Simulation summary

Q: What does AM05 give for Cu1 Ga1 V2 in P4/mmm?
A: The calculated bandgap energy is 0.00 eV.

Task: estimate the r2SCAN result for orthorhombic perovskite KNbO3 (+1.2% equibiaxial strain in (001)).
Answer: calculated minimum direct energy gap 3.348 eV

Q: What does PBEsol give for YRuIn5 in P4/mmm (remark: without LO-TO splitting)?
A: The highest-frequency Γ mode without LO–TO splitting is 209 1/cm.

Task: estimate the PBEsol result for Ge1 Mn4 Pr2 Si3 in Amm2.
Answer: calculated density 6.946 g/cm³, average nearest-neighbor distance 2.480 Å, a-axis length 5.531 Å, length of lattice vector b 5.530 Å, lattice constant c 10.29 Å and average bond length from Si to its 5 closest atoms 2.376 Å

Q: What does MACE-MPA-0 (machine-learned potential) give for Mg1 Pt5 in Cmmm?
A: The min. optical phonon freq. at Γ (imag. as negative) is 77.79 1/cm.

Q: What does PET-OMat-S (machine-learned potential) give for Al1 Ga2 In2 N5 in I-4m2?
A: The elastic tensor component C44 is 111.2 GPa, the VRH Poisson's ratio is 0.267, the Vickers hardness HV from an empirical formula is 12.40 GPa, the longitudinal acoustic velocity (polycrystalline average) is 6.614 km/s, the vt (polycrystal) is 3.729 km/s and the Debye temperature (elastic) is 523.8 K.

Q: What does r2SCAN give for Mo9 Nb2 W1 in Immm?
A: The density of states N(E) averaged over approximately EF ± 0.4 eV is 0.526 states/eV per atom and the frequency of the highest optical mode at Γ in the computed cell is 269.1 1/cm.

Q: What does HSE06 give for F6 Li1 Na1 Zr1 in P312?
A: The ΔHf is -3.53 eV/atom.

Task: estimate the EAM (force field) result for Co9 Cu2 Pd1 in Immm.
Answer: modulus of rigidity (Hill average) 55.83 GPa, modulus of elasticity (Hill average) 150.5 GPa, frequency of the highest optical mode at Γ in the computed cell 297.4 1/cm, ΔH_mix relative to Co3Pd (I4/mmm) and Co3Cu (I4/mmm) 3.143 meV per atom, VRH Poisson's ratio 0.348 and longitudinal acoustic velocity (polycrystalline average) 5.132 km/s

Q: What does LDA give for Be2 Se1 Te1 in I-42d?
A: The Debye temperature (elastic) is 391.2 K.

Task: estimate the MACE-MPA-0 (machine-learned potential) result for In2PSb in P3m1.
Answer: min. optical phonon freq. at Γ (imag. as negative) 30.18 1/cm

Task: estimate the SG4 result for Mo1 Ti1 in I4/mmm.
Answer: atomic volume 15.6 Å^3/atom

Q: What does MS-B86bl give for Mo1 Ni1 in P4/mmm?
A: The resistivity–mean free path product in the basal plane is 4.917 10⁻¹⁶ Ω m² and the out-of-plane (c-axis) ρλ product is 7.841 10⁻¹⁶ Ω m².

Task: estimate the r²SCAN+D3(BJ) result for Bi4 S3 Te3 in Pmn2_1 (shear strain of +1.5% between the [010] and [100] directions).
Answer: strain energy 0.035 meV per atom and shear stress 0.025 GPa

Task: estimate the LDA result for SiTe2 in Ibam (-1.5% biaxial strain in the (001) plane).
Answer: atomic volume 30.0 Å^3/atom

Q: What does HISS give for Hf1 Si1 W1 in Ima2?
A: The calculated bandgap energy is 0.00 eV.

Task: estimate the r²SCAN+SOC result for Co4 Nb1 Ni1 in F-43m.
Answer: net magnetization 0.97 μB per atom

Task: estimate the r2SCAN result for Mg1 S1 Se1 Zn1 in I4_1md (remark: without LO-TO splitting).
Answer: highest-frequency Γ mode without LO–TO splitting 282 1/cm

Task: estimate the r2SCAN result for I4 Li2 Mg1 in Cmmm (in the Li2CdI4 lattice).
Answer: average nearest-neighbor distance 2.969 Å and mean bond length between the Mg site and its 6 nearest neighbours 2.950 Å

Task: estimate the PBEsol result for Au2AgZn4 in R-3m.
Answer: bulk resistivity at room temperature 8.8 micro-ohm cm

Task: estimate the SCAN+rVV10 result for S3 Se1 W1 Zr1 in P3m1.
Answer: ΔHf -1.05 eV/atom

Q: What does PBEsol give for YTl2BiSeS3 in Pm?
A: The min. optical phonon freq. at Γ (imag. as negative) is 33.41 1/cm.

Q: What does PET-MAD-S 1.6 (machine-learned potential) give for La1 Li2 Te4 Y1 in P2/m?
A: The ΔHf is -1.58 eV/atom.

Q: What does r²SCAN+D3(BJ) give for BeZn4SeTe4 in Imm2 (+0.5% biaxial strain in the (100) plane)?
A: The calculated bandgap energy is 1.88 eV.

Task: estimate the r2SCAN result for Ge1 Pb1 S4 in I-4.
Answer: calculated density 4.120 g/cm³, average nearest-neighbor distance 2.267 Å, a-axis length 5.841 Å, lattice constant c 9.643 Å and mean bond length between the Pb site and its 4 nearest neighbours 2.528 Å

Task: estimate the PBEsol result for Zr8CN in Fm-3m.
Answer: incompressibility 140 GPa

Q: What does PET-OMAD-S (machine-learned potential) give for Au1 Pd2 V1 in P4/mmm?
A: The incompressibility is 192 GPa.

Q: What does revTPSS give for C1 Ga1 Hf1 Ti1 in P-3m1?
A: The density of states N(E) averaged over approximately EF ± 0.2 eV is 0.327 states/eV per atom.

Task: estimate the vdW-DF3-opt1 result for Se1 Te1 Zr2 in Imma.
Answer: atomic volume 22.9 Å^3/atom

Q: What does PBEsol give for C2 N4 Nb1 Ti5 in Amm2?
A: The ΔHf is -1.02 eV/atom.

Q: What does LDA give for Al1 In4 Sb5 in Imm2?
A: The ΔHf is -0.09 eV/atom.

Q: What does LDA give for Hf1 O4 Pb1 in Pmmm?
A: The atomic volume is 13.0 Å^3/atom.